r²SCAN run on IrNbZn [P-62m] finished: lattice constant a = 7.397 Å, lattice constant c = 2.893 Å, density = 12.74 g/cm³, mean distance to the nearest neighbour = 2.651 Å
r²SCAN run on ordered InP0.2As0.8 [I-4m2] finished: lattice constant a = 4.294 Å, lattice constant c = 30.29 Å, density = 5.380 g/cm³, mean distance to the nearest neighbour = 2.622 Å
HSE run on Al3Ga2P2Sb3 [R3m], at 1.5 GPa finished: lattice constant a = 4.120 Å, lattice constant c = 50.81 Å, density = 4.320 g/cm³, mean distance to the nearest neighbour = 2.469 Å, shortest distance from P to its first shell of neighbours = 2.361 Å, longest distance from P to its first shell of neighbours = 2.468 Å
HSE run on As2Ga4NSb [I-42m], at 0.5 GPa finished: lattice constant a = 5.516 Å, lattice constant c = 10.70 Å, density = 5.761 g/cm³, mean distance to the nearest neighbour = 2.191 Å, shortest distance from As to its first shell of neighbours = 2.453 Å, longest distance from As to its first shell of neighbours = 2.453 Å